Compound & Symmetry & Theory & Volume [Å³ per atom] \\
\hline
YMnInTe3 & No. 63 & r2SCAN+rVV10 & 31.4 \\
PrAuAl & Pnma & r²SCAN & 22.6 \\
Cu9Au2Zn & No. 123 & r²SCAN & 12.7 \\
BaAu2Al3 & No. 12 & r²SCAN & 22.3 \\
ScTi5Fe6 & No. 71 & r²SCAN & 13.0 \\
MgAu2Al & No. 123 & r²SCAN & 16.8 \\
Cu2GaAlS4 & I-4 & r²SCAN & 18.5 \\
NbW3Fe8 & P3m1 & r²SCAN & 13.1 \\